Computed values

Task: estimate the hybrid DFT (HSE06) result for a (100) slab of orthorhombic TaTi3W4 (space group Cmm2, No. 35) (6.3 Å slab) (remark: doubtful: it includes the strain energy of another functional's geometry).
Answer: surface energy 3.09 J/m²

Q: What does r2SCAN+SOC give for the (100) surface of CaPt3Si (space group I4mm) (4.0 Å film) (remark: doubtful: it includes the strain energy of another functional's geometry)?
A: The surface energy is 1.42 J/m².